First-principles data

- LaY2N3 (space group P-3m1): MACE-MPA-0 (machine-learned potential) bulk modulus 142 GPa